First-principles data

- β-Si₃N₄(0001) terminated with 6.0 NH₂ and 6.0 NH groups per nm², reaction N-H* + VOCl3 → N-VOCl2* + HCl (first ligand exchange), 1.50 nm² supercell: r2SCAN+rVV10 length of the new V-N bond in the product 1.77 Å